Computed values

Q: What does r2SCAN+rVV10 give for the reaction N-H* + Mn(iPr-amd)2 → N-Mn(iPr-amd)* + HiPr-amd (Mn(iPr-amd)2 = bis(N,N'-diisopropylacetamidinato)manganese) on amorphous Si3N4 with 4.3 NH2 and 4.3 NH per nm² (2.33 nm² cell) (remark: one patch of a glass that a learned potential made; the slab has a lower form)?
A: The H–N separation at the saddle point for the bond that forms is 1.36 angstrom, the Mn–N separation at the saddle point for the bond that forms is 2.14 angstrom, the N–H separation at the saddle point for the bond that breaks is 1.24 angstrom, the shorter of the two scissile manganese–nitrogen bond distances at the transition state is 2.12 angstrom, the longer of the two scissile Mn–N bond lengths in the TS geometry is 3.15 angstrom and the minimum possible magnitude of the transition state's imaginary frequency is 818 cm^-1.

Task: estimate the r2SCAN+rVV10 result for the reaction N-H* + SiMe3(NMe2) → N-SiMe3* + HNMe2 (SiMe3(NMe2) = (dimethylamino)trimethylsilane) on θ-TaN(0001) with 1 ML NH on the next-layer N sites (0.89 nm² cell) (remark: a structure isn't fully relaxed).
Answer: H–N separation at the saddle point for the bond that forms 1.02 angstrom, Si–N separation at the saddle point for the bond that forms 1.94 angstrom, N–H separation at the saddle point for the bond that breaks 2.73 angstrom, Si–N separation at the saddle point for the bond that breaks 2.44 angstrom, minimum possible magnitude of the transition state's imaginary frequency 159 cm^-1 and zero-point correction to the TS energy referenced to the separated reactants 0.17 eV

Task: estimate the r2SCAN+rVV10 result for the reaction C4H4N* + H2 → pyrrole + H* at a full inhibitor layer of pyrrole (bound by pyrrole → C4H4N* + ½ H2; 3.9 per nm²) on bare TiN(100) (1.78 nm² cell).
Answer: H–N separation at the saddle point for the bond that forms 1.92 angstrom, H-H separation in the transition state, bond broken in the reaction 0.77 angstrom, N–Ti separation at the saddle point for the bond that breaks 2.78 angstrom, C–Ti separation at the saddle point for the bond that breaks 2.59 angstrom, minimum possible magnitude of the transition state's imaginary frequency 94 cm^-1 and zero-point correction to the TS energy referenced to the separated reactants 0.13 eV

Task: estimate the r2SCAN+rVV10 result for the reaction Mo(NtBu)2(NMe2)* + H2 → MoH(NtBu)(NHtBu)(NMe2)* on hydroxylated monoclinic ZrO2(-111), with 4.5 bridging OH per nm², carrying the product of O-H* + Mo(NtBu)2(NMe2)2 → O-Mo(NtBu)2(NMe2)* + HNMe2 (1.33 nm² cell).
Answer: H–N separation at the saddle point for the bond that forms 1.33 angstrom, Mo–H separation at the saddle point for the bond that forms 1.83 angstrom, H-H separation in the transition state, bond broken in the reaction 1.08 angstrom and minimum possible magnitude of the transition state's imaginary frequency 1268 cm^-1